{"compound": "LuGaO₃", "space_group": "P2/m", "method": "DFT-PBEsol", "mean distance from the Lu site to its 4 nearest neighbours [Å]": 2.071}